When the (100) surface of Al2Cu in C2/m (8.0 Å film) is calculated with DFT (PBEsol), the density of states within about 0.2 eV of the Fermi level is 0.395 states/eV per atom.

When HfCoNiSi2 in I-4m2 is calculated with DFT (PBE), the density of states within about 0.2 eV of the Fermi level is 0.613 states/eV per atom, the spin polarisation near the Fermi level is 8.41 % and the largest spin moment on one atom is 0.426 μB.

When a (010)-oriented surface of titanium monosilicide (TiSi) in Cmmm (8.4 Å slab) is calculated with r2SCAN+rVV10, the density of states within about 0.2 eV of the Fermi level is 0.759 states/eV per atom.

We ran MS2 on HfZr in P-6m2 and found that its density of states within about 0.2 eV of the Fermi level is 0.814 states/eV per atom and its mean Fermi velocity is 3.644 10⁵ m/s.

When a (110)-oriented surface of molybdenum mononitride (MoN) in I4/mmm (4.0 Å slab) is calculated with DFT-LDA, the density of states within about 0.2 eV of the Fermi level is 0.424 states/eV per atom.

When L12 AuCu3 (111) (12.9 Å slab) is calculated with PBEsol+D3, the density of states within about 0.2 eV of the Fermi level is 0.271 states/eV per atom.

When TiAl4 (11-20) in R-3m (8.8 Å slab) is calculated with DFT (PBEsol), the density of states within about 0.2 eV of the Fermi level is 0.722 states/eV per atom.

We ran DFT (PBEsol) on potarite (PdHg) and found that its density of states within about 0.2 eV of the Fermi level is 0.249 states/eV per atom and its mean Fermi velocity is 9.992 10⁵ m/s.

When a (110)-oriented surface of niobium monoxide (NbO) in Pm-3m (6.9 Å slab) is calculated with DFT (PBE), the density of states within about 0.2 eV of the Fermi level is 0.769 states/eV per atom.

When antifluorite magnesium stannide in Fm-3m is calculated with DFT (PBE) (remark: doubtful), the density of states within about 0.2 eV of the Fermi level is 0.080 states/eV per atom.

We ran PW91 on TiMnGa2 (110) in Pmmm (8.8 Å slab) and found that its density of states within about 0.2 eV of the Fermi level is 0.897 states/eV per atom, its spin polarisation near the Fermi level is -6.38 % and its largest spin moment on one atom is 2.638 μB.

We ran DFT-LDA on a nanosheet of PbSnSe2Te in R3m (N = 2 layers) and found that its density of states within about 0.2 eV of the Fermi level is 0.378 states/eV per atom.

We ran DFT-LDA on TiCu (110) in P4/mmm (5.6 Å slab) and found that its density of states within about 0.2 eV of the Fermi level is 1.414 states/eV per atom.

When MoSi2-type Hf2Cu (001) (11.2 Å slab) is calculated with DFT (PBE), the density of states within about 0.2 eV of the Fermi level is 1.811 states/eV per atom.

When D022 niobium trialuminide (100) (5.8 Å slab) is calculated with r2SCAN meta-GGA, the density of states within about 0.2 eV of the Fermi level is 0.556 states/eV per atom.

When Sc3Pb (100) in I4/mmm (6.5 Å slab) is calculated with DFT (PBE), the density of states within about 0.2 eV of the Fermi level is 1.729 states/eV per atom.